{"compound": "Li3PTe4", "space_group": "No. 215", "method": "revTPSS", "ΔHf [eV/atom]": -0.5}
{"compound": "YAuO2", "space_group": "R-3m", "method": "r²SCAN", "mean atomic volume [Å^3/atom]": 16}
{"compound": "Sc2NiZn", "space_group": "No. 38", "method": "HSE06", "ΔHf [eV/atom]": -0.4}
{"compound": "VReS3Te", "space_group": "No. 156", "method": "GGA-PBEsol", "calculated band gap [eV]": 0.0}
{"compound": "ordered Mg0.5Zn0.5SiAs2", "space_group": "No. 7", "method": "PET-OMat-S (machine-learned potential)", "Hill-averaged shear modulus GH [GPa]": 32.37, "modulus of elasticity (Hill average) [GPa]": 82.51, "ν_VRH": 0.275, "longitudinal sound velocity vl (polycrystalline) [km s⁻¹]": 5.117, "transverse acoustic velocity vT in polycrystalline form [km s⁻¹]": 2.853, "Debye temperature from elastic constants [K]": 331.3}
{"compound": "RhPdCu6", "space_group": "No. 123", "method": "PET-OMat-S (machine-learned potential)", "mean atomic volume [Å^3/atom]": 13}
{"compound": "ordered GaP0.5As0.5", "space_group": "No. 11", "method": "r²SCAN", "K0 [GPa]": 73}
{"compound": "Al7P2As2Sb3", "space_group": "I-4m2", "method": "LC-ωPBE+SOC", "calculated smallest direct gap [eV]": 5.528}
{"compound": "MgTe", "space_group": "Fm-3m", "method": "revM06", "calculated band gap [eV]": 2.5, "experiment": "MgTe (phase not stated): band gap = 3.6 eV"}
{"compound": "HfRh4Zn2Si", "space_group": "No. 123", "method": "HSE06", "calculated band gap [eV]": 0.0}
{"compound": "Cd3ZnSe4", "space_group": "R3m", "system": "at 4 GPa", "method": "r²SCAN", "remark": "without LO-TO splitting", "maximum zone-center phonon frequency (no LO-TO splitting) [cm^-1]": 241}
{"compound": "Li2CdI4", "space_group": "No. 65", "method": "optB88-vdW", "mean atomic volume [Å^3/atom]": 31}
{"compound": "FeNi5", "space_group": "Cmmm", "method": "r²SCAN", "magnetic moment per atom [μ_B/atom]": 1.1}
{"compound": "Sr3ZnN2O", "space_group": "No. 123", "method": "r²SCAN", "hole conductivity effective mass (directional harmonic mean) [m₀]": 0.692}
{"compound": "TaIrSn", "space_group": "F-43m", "method": "GGA-PBEsol", "remark": "without LO-TO splitting", "maximum zone-center phonon frequency (no LO-TO splitting) [cm^-1]": 198}
{"compound": "ScSnIO6", "space_group": "No. 149", "system": "(0001) biaxial strain, ε = -1.2%", "method": "r²SCAN", "strain-induced change in total energy [meV/atom]": 3.134, "half-trace of the in-plane stress tensor (compression negative) [GPa]": -2.956}